| formula | system | method | remark | result |
|---|---|---|---|---|
| 4H-SiC (P63mc) with Se on 2.78% of the Si sites (1.3×10²¹ cm⁻³) | periodic array of neutral dopants, site beside 4 C (quasi-cubic), at the undoped r2SCAN lattice, site symmetry 3m, no spin-orbit coupling | TASK on r2SCAN geometries | not checked against measurements; another form is close in energy, and other methods may prefer it; other states lie between the host-like edges | calculated bandgap shift upon doping, measured between the host-like band edges -0.073 eV |
| BAs (space group F-43m) doped with 5.7×10²⁰ cm⁻³ Zn occupying 1.56% of the B sublattice | periodically doped with neutral impurities, r2SCAN cell parameters from before doping, excluding SOC | LAK on r2SCAN geometries | the same calculation in HSE06 missed its lab check | calculated bandgap shift upon doping, measured between the host-like band edges -0.155 eV |
| AlAs (space group F-43m) doped with 6.8×10²⁰ cm⁻³ Ge occupying 3.12% of the Al sublattice | periodically doped with neutral impurities, r2SCAN cell parameters from before doping, excluding SOC | LAK on r2SCAN geometries | not checked against measurements; other states lie between the host-like edges | calculated bandgap shift upon doping, measured between the host-like band edges -0.012 eV |
| chlorine-doped 2H-WS2 (P63/mmc) at a doping concentration of 2.3×10²¹ cm⁻³ (6.25% of S sites) | bulk, supercell with neutral dopants, fixed undoped r2SCAN+rVV10 lattice, Wyckoff site symmetry 3m, spin-orbit coupling omitted | r2SCAN on r2SCAN+rVV10 geometries | the same calculation in HSE06 missed its lab check; another form is close in energy, and other methods may prefer it | calculated bandgap shift upon doping, measured between the host-like band edges -0.147 eV |
| GaSb (F-43m) with Ge on 6.25% of the Sb sites (1.1×10²¹ cm⁻³) | periodic array of neutral dopants, at the undoped r2SCAN+rVV10 lattice, no spin-orbit coupling | HSE06 on r2SCAN geometries | this method missed its lab check | calculated bandgap shift upon doping, measured between the host-like band edges -0.093 eV |
| GaN:Zr (P63mc, [Zr] = 1.2×10²¹ cm⁻³, 2.78% of Ga sites) | periodically doped with neutral impurities, r2SCAN cell parameters from before doping, excluding SOC | LAK on r2SCAN geometries | the same calculation in HSE06 missed its lab check | calculated bandgap shift upon doping, measured between the host-like band edges 0.061 eV |
| GaP (F-43m) with C on 6.25% of the P sites (1.5×10²¹ cm⁻³) | periodic array of neutral dopants, at the undoped r2SCAN lattice, no spin-orbit coupling | DFT (r2SCAN) | the same calculation in HSE06 missed its lab check | calculated bandgap shift upon doping, measured between the host-like band edges 0.008 eV |
| AlN:S (P63mc, [S] = 1.3×10²¹ cm⁻³, 2.78% of N sites) | q = 0 dopants in a periodic supercell, undoped-host r2SCAN lattice parameters, site symmetry Cs, scalar-relativistic | HSE06 on r2SCAN geometries | not checked against measurements; other states lie between the host-like edges | calculated bandgap shift upon doping, measured between the host-like band edges 0.061 eV; calculated minimum filled-to-empty band gap E_gap of the doped material across the Brillouin-zone sampling points 1.270 eV |